First-principles data

1. GaIn5Se5S (space group Cm): PBE+D3(BJ) computed energy band gap 0.47 eV